Q: What does DFT (r2SCAN) give for NaCl-type GaTe?
A: The mean Bader charge (Ga) is 0.52 e and the mean Bader charge (Te) is -0.52 e.

Task: estimate the DFT (r2SCAN) result for ScRuPtAl [F-43m].
Answer: absorption of a small sphere in water (400 to 700 nm) 15 μm²/μm³ and absorption of a small sphere in water (700 to 1350 nm) 4.7 μm²/μm³

Q: What does r²SCAN shifted to the HSE06 gap + spin-orbit coupling give for NaNpTiO6 [P-31c]?
A: The refractive index at long wavelengths is 2.16, the electronic permittivity is 4.65, the refractive index at 589 nm is 2.26, the birefringence at long wavelengths is 0.327, the birefringence at 589 nm is 0.385 and the Abbe number is 12.

Task: estimate the DFT (r2SCAN) result for Sr2Zn4In3Sn [P-4m2].
Answer: mean Bader charge (Sr) 1.39 e, mean Bader charge (Zn) -0.30 e, mean Bader charge (In) -0.38 e and mean Bader charge (Sn) -0.44 e